Within HSE06 with r2SCAN's spin-orbit shift, a SnS/ZrSe₂ heterobilayer (remark: unreliable, as it has next to no gap) is found to have a calculated energy gap of ZrSe₂ of 1.075 eV and a calculated energy gap of SnS of 2.126 eV.
Within r2SCAN with HSE06 band edges, RhO2 on BAs(001) (remark: this method failed its lab check) is found to have a Schottky barrier Φ_n of 1.72 eV and a Schottky barrier Φ_p of 0.04 eV.